First-principles data

Compound; Space group; Theory; Crystal density [g/cm3]; E_coh per atom [eV per atom]; Electronic density of states at the Fermi level N(E_F) [per eV per atom]
hexagonal GaCa2SiC6; P-6m2; r2SCAN; 3.02; 5.97; 0.19